compound	space group	system	functional	remark	result
InGaSSe	Pmn21	(100) surface, 9.7 Å film	HLE16	-	IP 6.81 eV
C3Cr2Y2	#12	-	DFT-PBEsol	-	DOS within ~0.2 eV of EF 0.649 states/eV per atom
BaHg2Ga3	P6/mmm	-	DFT-r2SCAN	-	DOS within ~0.4 eV of EF 0.381 states/eV per atom
Ca2MgSr2(110) slab	#139	14.7 Å film	DFT (LDA)	doubtful: it includes the strain energy of another functional's geometry	surface energy γ 0.47 J/m2
AuIn4Pd(101) slab	#123	3.7 Å film	DFT-HSE06	doubtful	DOS within ~0.2 eV of EF 0.436 states/eV per atom
AsAuTe	#2	-	DFT-PBEsol	-	bulk modulus K 47 GPa
HfTe6TiZr	#156	V(Hf)^{0}, 36-atom cell	rVV10	-	DOS within ~0.4 eV of EF 0.538 states/eV per atom
titanite-type CaGe2O5	#15	B(Ge) (4-fold site), 1 in 8	DFT-PBEsol	-	net spin magnetization integrated over the cell 0.999 μB; maximum atom-resolved spin moment 0.287 μB